DFT results

Calculations on ordered Ta₀.₅Nb₀.₅Fe₂ (P3̄m1, #164) with GGA-PBEsol (remark: doubtful) yield an average volume per atom of 12.3 Å3/atom. Calculations on Al₆NiRhW₄ (P3̄m1, #164) with PET-OMat-S (machine-learned potential) yield an E_f of -0.26 eV per atom. Calculations on HgO (P3221) (+1.5% biaxial strain in the (10-10) plane) with rev-vdW-DF2 (remark: doubtful) yield an orientationally averaged effective hole mass (harmonic average) of 1.691 m₀. Calculations on Ta₇V (Pmmm, #47) with MACE-MPA-0 (machine-learned potential) yield an average volume per atom of 17.7 Å3/atom. With GGA-PBEsol, we obtain for Cd₂S₂TeZn (P3m1, #156) a lowest zone-center optical phonon frequency (negative if imaginary) of 29.29 1/cm. Calculations on CuPdSrZn (R3m, #160) with MACE-MPA-0 (machine-learned potential) yield a C44 of 13.97 GPa, a Poisson's ratio (Voigt–Reuss–Hill average) of 0.271, a longitudinal wave speed cL in a polycrystal of 3.462 km/s, a transverse acoustic velocity vT in polycrystalline form of 1.940 km/s and an elastic-constant Debye temperature TD of 229.3 K. Calculations on CoOP (P2₁3, #198) with HSE06 yield a theoretical direct band gap of 3.264 eV. With LDA, we obtain for CoNiTi₆ (P6̄m2, #187) a DOS near EF (about ±0.2 eV) of 1.451 states/eV per atom. With HSE06+D3(BJ), we obtain for C₁₅H₁₅N₃O₂ (P1̄, #2) (at 3 GPa) a theoretical direct band gap of 1.924 eV and an orientationally averaged effective hole mass (harmonic average) of 1.987 m₀. Calculations on Ag₄Ge₂HgS₇ (Cc, #9) with GGA-PBEsol yield a theoretical direct band gap of 0.511 eV. With r²SCAN, we obtain for F₈Li₆Sr (R3̄, #148) an average volume per atom of 10.5 Å3/atom. With OFR2, we obtain for Cu2GeAs2 (I-42d) (remark: doubtful: it includes the strain energy of another functional's geometry) an E_f of 0.12 eV per atom.